Within r²SCAN+rVV10, the R-3m bismuth telluride (0001)/P-3m1 zirconium disulfide (0001) interface is found to have a work of separation of 0.250 J m⁻², a shortest distance across the interface of 3.55 angstrom and an interfacial dipole shift of -0.486 eV.